When CH2OH on the Al/Co-terminated (110) surface of CoAl is calculated with r2SCAN+rVV10//rev-vdW-DF2 (remark: the same calculation in rev-vdW-DF2 missed its lab check; the slab's lower magnetic state isn't used), the energy of formation from CH4(g), H2O(g) and H2(g) is 0.79 eV.

We ran RPBE ΔSCF on r2SCAN+rVV10 geometries on a Si atom (in Cl5Si2; bonded to 2 Cl and Si, and to Ni of the surface) of reacted Si2Cl6 (split into Cl5Si2 (on Ni) and Cl (on Al and Ni)) on bare NiAl(110) surface (surface coverage 1.08 nm⁻²) (remark: not checked against measurements; other products may be lower) and found that its ΔBE(Si 2p3/2) vs. Si bonded to 3 Cl and Si in Si2Cl6(g) after adding Φ of the adsorbate-free surface is -3.38 eV.

We ran PBE0-D3(BJ) on the gas-phase reaction Sc(iPr)Cl2 → ScCl2 + iPr and found that its Sc-C bond length to the leaving ligand in the reactant is 2.122 Å, its overall Wiberg-Mayer bond order between the leaving ligand and the rest of the complex is 0.78, its relaxed bond stiffness (inverse compliance) of the bond being cleaved is 190 N/m, its atoms-in-molecules (AIM) charge on the leaving ligand in the reactant is -0.47 e and its ΔE_elec for dissociation into unrelaxed fragments is 290 kJ/mol.

We ran CCSD(T)//ωB97X-D3(BJ) on the gas-phase dissociative electron attachment e⁻ + OBr2 → BrO + Br⁻ (remark: not checked against measurements) and found that its thermodynamic energy threshold E_thr at 0 K is -1.96 eV.

We ran rev-vdW-DF2 on the CH3NCH2 adsorbate on an ε-TaN(10-11) slab with N termination and found that its change in zero-point vibrational energy (ZPVE) upon adsorption is 0.05 eV, its net adsorbate charge (Bader partitioning of the electron density) is -0.92 e, its work function shift on adsorption at 1 adsorbate per 1.12 nm² is -0.32 eV and its highest unscaled harmonic adsorbate frequency ω_max is 3026 1/cm.

We ran r2SCAN+rVV10 on tetrakis(tert-butoxo)hafnium adsorbed on a full inhibitor layer of pyridine (bound by pyridine → C5H4N* + ½ H2; 4.7 per nm²) on clean (111) facet of Cu (cell footprint 1.48 nm²) (remark: not checked against measurements) and found that its molecular adsorption energy (negative if bound) is -0.88 eV.

When a Ta atom (bonded to 2 O at 2.07 to 2.11 Å, 4 N at 2.12 to 2.52 Å and 1 Ta at 2.78 Å; bonded to the added O; in the electrode's outer plane) at O on N's site (in the electrode's outer plane) in a stack of TaN–monoclinic HfO2–TaN junction with all three layers (001)-oriented is calculated with PBEsol ΔSCF on r2SCAN geometries (remark: atoms' shifts narrowly missed their lab check; one small model of the interface; the stack has a lower, rebuilt form), the Fermi-referenced Ta 4f binding energy of the solid minus the vacuum-referenced value for TaF5 gas is -10.96 eV, the EB(Ta 4f) − mean EB(Ta 4f, defect-free electrode interior) is 0.54 eV, the tantalum 4f chemical shift excluding final-state screening, referred to the average photoemission line inside the electrode when the defect is not present is 0.60 eV and the final-state shift ΔE_final(Ta 4f) from the defect-free electrode-interior average is -0.06 eV.

We ran HSE06 + Boltzmann transport with a constant relaxation time on LiSnS2 [R-3m] (crystal structure from r2SCAN) (remark: the same calculation in r2SCAN missed its lab check on Hall coefficients for a constant mean free path; the lattice has imaginary phonons at 295 K in one or more functionals; the mean Hall coefficient's sign depends on the scattering that is assumed) and found that its ordinary Hall coefficient for B ∥ a and ωcτ ≪ 1 at 295 K (RH < 0 for electrons) is 1.09 ×10⁻¹⁰ m³/C, its ordinary Hall resistivity per unit field ρH/B at 295 K for weak B along c (negative for electron-like conduction) is -3.51 ×10⁻¹⁰ m³/C and its ordinary RH at 295 K (low-field limit, directional average, negative if electron-like) is -0.440 ×10⁻¹⁰ m³/C.